r²SCAN run on regular Si-Si bond with added 2 H near the interface of SiO2 on relaxed Si0.5Ge0.5(001), 0.7 angstroms inside the Si₀.₅Ge₀.₅ from interface 2 (remark: one site in one model; not checked against measurements) finished: binding energy (positive if bound) relative to 2 separate atoms of interstitial H 8.6 Å into the Si0.5Ge0.5 (Fermi level at the VBM of Si0.5Ge0.5) = 2.62 eV, binding energy (positive if bound) relative to 2 separate atoms of interstitial H 8.6 Å into the Si0.5Ge0.5 (Fermi level at mid-gap of Si0.5Ge0.5) = 2.74 eV, binding energy (positive if bound) relative to 2 separate atoms of interstitial H 8.6 Å into the Si0.5Ge0.5 (Fermi level at the CBM of Si0.5Ge0.5) = 2.14 eV